Ca₂RuSi₂ (calcium ruthenium silicide) [C2/m], (010) slab, 8.5-Å-thick slab; optPBE-vdW; D(E) averaged from about 0.2 eV below to about 0.2 eV above EF 0.484 states/eV per atom
YTe₂ (yttrium telluride) [P4/nmm]; r²SCAN; D(E) averaged from about 0.2 eV below to about 0.2 eV above EF 0.165 states/eV per atom
Mn₃P (manganese phosphide) [Cmcm], (001) slab, 8.6-Å-thick slab; r²SCAN (remark: not the ground state); D(E) averaged from about 0.2 eV below to about 0.2 eV above EF 0.553 states/eV per atom; spin polarization near the Fermi level -1.28 %; largest on-site spin moment 4.033 μ_B
Y₄Al₂O (yttrium aluminum oxide) [I4/mmm]; SOGGA; D(E) averaged from about 0.2 eV below to about 0.2 eV above EF 0.594 states/eV per atom
Fe2PtNi [R-3m], (11-20) surface, 6.5 Å film; HSE06; D(E) averaged from about 0.2 eV below to about 0.2 eV above EF 0.239 states/eV per atom; spin polarization near the Fermi level 25.84 %; largest on-site spin moment 3.459 μ_B
BaMg₅Ga₂ intermetallic [Immm], (100) slab, 11.2-Å-thick slab; mBEEF; D(E) averaged from about 0.2 eV below to about 0.2 eV above EF 0.469 states/eV per atom
YGe (yttrium germanide) [Pnma], (100) slab, 3.9-Å-thick slab; r²SCAN+rVV10; D(E) averaged from about 0.2 eV below to about 0.2 eV above EF 1.068 states/eV per atom
Ta2NiSi2 [C2/m], (100) surface, 8.3 Å film; PBEsol; D(E) averaged from about 0.2 eV below to about 0.2 eV above EF 0.736 states/eV per atom
Ti₄Ir₃ intermetallic [P6₃/m], (0001) slab, 11.0-Å-thick slab; HSE12s; D(E) averaged from about 0.2 eV below to about 0.2 eV above EF 0.608 states/eV per atom
WPt₂ intermetallic [Cmcm], (001) slab, 11.3-Å-thick slab; r²SCAN; D(E) averaged from about 0.2 eV below to about 0.2 eV above EF 0.476 states/eV per atom
MgPtPd₄ intermetallic [Cmmm]; PBEsol; D(E) averaged from about 0.2 eV below to about 0.2 eV above EF 1.013 states/eV per atom
Au3Sn2Sb2 [C2/m], (110) surface, 12.1 Å film; r²SCAN; D(E) averaged from about 0.2 eV below to about 0.2 eV above EF 0.439 states/eV per atom
PtCu₂Al intermetallic [C2/m]; SG4; D(E) averaged from about 0.2 eV below to about 0.2 eV above EF 0.296 states/eV per atom; mean Fermi speed 8.268 10⁵ m/s
Ti₂Ag₅ intermetallic [I4/mmm]; BEEF-vdW; D(E) averaged from about 0.2 eV below to about 0.2 eV above EF 0.410 states/eV per atom
LaTaGe (lanthanum tantalum germanide) [P4/nmm], (100) slab, 10.1-Å-thick slab; r²SCAN; D(E) averaged from about 0.2 eV below to about 0.2 eV above EF 0.910 states/eV per atom
BaSr₈Ca₄ intermetallic [I4/m], (100) slab, 22.1-Å-thick slab; PBEsol; D(E) averaged from about 0.2 eV below to about 0.2 eV above EF 1.344 states/eV per atom
SrAuP (strontium gold phosphide), thin film exposing the (100) face, around 8 Å in thickness, indices relative to the ordered structure's axes, outermost Au exchanged for Hg; PBEsol; D(E) averaged from about 0.2 eV below to about 0.2 eV above EF 0.481 states/eV per atom
Mg2NiSi [P63/mmc]; LDA; D(E) averaged from about 0.2 eV below to about 0.2 eV above EF 0.353 states/eV per atom
Mg₂Pt₄Pd₂B (magnesium platinum palladium boride), thin film exposing the (101) face, t_film ≈ 9 Å, surface ∥ parent {111}_cubic, outermost Mg → Ag; LDA (remark: doubtful); D(E) averaged from about 0.2 eV below to about 0.2 eV above EF 0.659 states/eV per atom
La₂Ir₂Pt₂P₃ (lanthanum iridium platinum phosphide) [I-4m2]; optB88-vdW; D(E) averaged from about 0.2 eV below to about 0.2 eV above EF 0.380 states/eV per atom
ErNi₂Ge₂ (erbium nickel germanide) [I4/mmm]; PBEsol (remark: doubtful); D(E) averaged from about 0.2 eV below to about 0.2 eV above EF 1.712 states/eV per atom; spin polarization near the Fermi level -60.04 %
PdAg₂ intermetallic [Pnma], (100) slab, 11.5-Å-thick slab; r²SCAN+SOC; D(E) averaged from about 0.2 eV below to about 0.2 eV above EF 0.282 states/eV per atom
Pt₂Au₂Cu₃ intermetallic [P-1], (100) slab, 8.1-Å-thick slab; LDA; D(E) averaged from about 0.2 eV below to about 0.2 eV above EF 0.561 states/eV per atom
Rb₂NaHgF₆ (rubidium sodium mercury fluoride) [I4/m]; vdW-DF3-opt2; D(E) averaged from about 0.2 eV below to about 0.2 eV above EF 0.794 states/eV per atom